Simulation summary

compound  space group  system  theory  remark  calculated min. direct gap [eV]  experiment
rock-salt SrSe  Fm-3m  -  HSE06@PBE  -  3.792  smallest direct gap 4.47 eV (NaCl type, single crystal, 2 K, direct gap at X point)
Al3LaO6  R3  at the lattice parameters of InAl3O6  DFT (PBE)  -  4.916  -
ScSbSe2Te  R3m  +2.25% [1-100] uniaxial strain  HSEsol  -  0.706  -
4H-SiC  -  (0001) in-plane biaxial strain of +1%, no out-of-plane cell relaxation  GW (G0W0 from PBE)  -  4.297  unstrained SiC (3C, F-43m): smallest direct gap 6.0 eV (298 K)
HgZnTe2  P-4m2  -  DFT (PBEsol)  doubtful: the gap is so narrow that the bands may be crossed or inverted  0.139  -
KRbSn2I6  P4/mmm  -  hybrid DFT (HSE06)  -  0.960  -
LiKSO  P3m1  -  DFT (PBE)  -  0.700  -
AlBN2  P3m1  -3% biaxial strain in the (0001) plane  WC  -  4.325  -
In4ClI3  P3m1  -  PBE+D3(BJ)  -  1.429  -
SnCdSiGeO7  P1  -  HSE06@PBE  -  4.363  -
α-PbCsBr3  -  -  DFT (r2SCAN)  -  2.059  -
wurtzite GaN  -  -1.2% [1-100] uniaxial strain  HSE06@PBE  -  3.192  unstrained GaN (P63mc): band gap 3.4 eV (bulk)